crystal  case  theory  remark  C_Q(¹⁷O) [MHz]
amorphous InGaZnO4 of low density (4.75 g/cm³)  O atom (bonded to 2 In and 2 Zn; 3.57 Å from the defect) at interstitial H (charge -1; as H on metal; nearest metals In at 1.8 Å, Ga at 2.8 Å, In at 3.1 Å, In at 3.1 Å and Zn at 3.2 Å)  LAK on r2SCAN geometries  such values missed their lab check; a learned potential made the glass; usually not the lowest form at this charge; the sign means little, as η is near 1  1.36